| Formula | System | Theory | Remark | Result |
|---|---|---|---|---|
| clean Cu2O(111) surface | O atom (bonded to H and C; donating 2 H bonds to O) of intact adsorbed acetylacetone (enol), coverage 0.81 per nm² | r2SCAN ΔSCF on r2SCAN+rVV10 geometries | its lab check passed, but had no case like this; another termination may be more stable; the surface is metastable, as it has a lower form; includes a rearrangement of the slab; less sure, as electrons probably drifted into a level that the hole pulls down | BE(O 1s) relative to E_vac of the surface prior to adsorption (single-line experimental calibration) 538.70 eV; ΔBE(O 1s) vs. the substrate peak 2.97 eV; core-hole screening contribution to the O 1s BE shift relative to the substrate signal 1.94 eV |
| stibnite (diantimony trisulfide) | F dopant on a S site (F_S), on the 4c site with 3 Sb neighbours at a mean 2.75 Å | DD-RSH-CAM | - | shortest F–Sb separation, defect charge +1 1.96 Å; off-center displacement of F (charge state +1) 0.60 Å; shortest F–Sb separation, defect charge -1 1.97 Å; off-center displacement of F (charge state -1) 1.08 Å |